First-principles data

According to HSE06, CuAsTe (P-3m1) has a bulk modulus of 59 GPa.
At the optB88-vdW level, Ca2SCl2 (P-3m1) shows a bulk modulus of 31 GPa.
At the PBEsol level, Cu<sub>2</sub>HgCl<sub>3</sub>I (No. 1) shows a bulk modulus of 22 GPa.
At the PBEsol level, the rubidium scandium selenide RbScSe<sub>2</sub> (No. 166) shows a bulk modulus of 43 GPa.
According to MACE-MPA-0 (machine-learned potential), the cadmium nickel tin selenide CdNiSnSe<sub>4</sub> (No. 82) (remark: not the ground state) has a bulk modulus of 24 GPa.
According to PET-OMAD-S (machine-learned potential), the lanthanum scandium silicide La<sub>2</sub>ScSi<sub>2</sub> (No. 71) has a bulk modulus of 63 GPa.
At the MACE-MPA-0 (machine-learned potential) level, the lutetium tantalum selenide LuTaSe<sub>4</sub> (No. 13) shows a bulk modulus of 53 GPa.
At the HSE06 level, the Ta-Ni-Cu compound TaNiCu<sub>2</sub> (No. 123) shows a bulk modulus of 181 GPa.
At the PET-MAD-S 1.6 (machine-learned potential) level, InGa2AsP2 (I-4m2) shows a bulk modulus of 67 GPa.
At the PBEsol level, the Mg-Y-Pd compound Mg<sub>2</sub>YPd<sub>3</sub> (No. 123) shows a bulk modulus of 99 GPa.
At the PBEsol level, TiCo4Ga (F-43m) shows a bulk modulus of 179 GPa.
According to BEEF-vdW, the Ta-Ir compound Ta<sub>3</sub>Ir (No. 223) has a bulk modulus of 242 GPa.